Simulation summary

Compound, Space group, Functional, Result
LaCu2Ga3, P6/mmm, HSE06, density of states within about 0.4 eV of the Fermi energy 0.264 states/eV per atom
TaMo2S6, Cm, rVV10, bulk modulus B 57 GPa